Computed values

With DFT (r2SCAN), we obtain for Sr₂LaRuO₆ (space group R3̄, No. 148) a net magnetic moment μ of 0.00 μB per atom.